Q: What does DD-PBE0 give for interstitial H in non-crystalline In₂O₃ (realization no. 2 of the 180-atom cell) (remark: a learned potential made the glass; not checked against measurements)?
A: The E_CBM − ε(+1/-1) for the lowest-energy site at each q (hydride only at q = -1) is -1.19 eV and the +1/-1 transition level depth below the conduction band edge, from the global-minimum site of each charge state is -0.93 eV.

Task: estimate the scalar-relativistic ωB97M-V result for an isolated neutral Be–Os atom pair (lowest-lying state found, classical elastic scattering, repulsive part of the interaction, vs. relative kinetic energy) (remark: not checked against measurements).
Answer: σMT(E = 100 eV) 2.35 Å², σMT(E = 300 eV) 1.33 Å², σMT(E = 1000 eV) 0.630 Å² and σMT(E = 3000 eV) 0.279 Å²

Task: estimate the HSE06 (partly with r²SCAN force constants) + T-matrix and Boltzmann transport result for interstitial Li (Liᵢ) in 3C-CSi (net charge +1 per defect, number density 1 x 10^20/cm^3, scattering by free charge carriers excluded) (remark: the same calculation in r2SCAN missed its lab check on dopants that give free carriers; the defect's scattering is probably a little low; may not be converged in the phonon mesh).
Answer: LTC at 300 K with the defect modelled as massless and altering only the interatomic force constants 421 W/m-K

Task: estimate the PBE0-D3(BJ) on r²SCAN+rVV10 geometries result for the reaction Si-CH3 + NH3 → Si-NH2 + CH4 of one molecule with one Si-CH3 bond in hydrogenated amorphous silicon carbonitride (SiCN:H) with 39% H (modelled as Si36N22C28H54) (at one 1.86 Å bond picked for a low transition state, with the attacked Si bonded to 2 N and 2 C, and the leaving C to 3 H and 1 Si at angles of 110°, 111° and 112° to the bond) (remark: not checked against measurements; the glass is a bond-switching model).
Answer: relative energy ΔE of the reactant complex (free gas + empty glass = 0) -0.37 eV